Compound & System & Method & Distance from the Fe atom to its nearest neighbour, Se (charge 0) [Å] & Displacement of the Fe atom from the lattice site (charge 0) [Å] \\
\hline
clausthalite (PbSe) & Fe-for-Pb substitution & hybrid DFT (HSE06) & 2.57 & 0.49 \\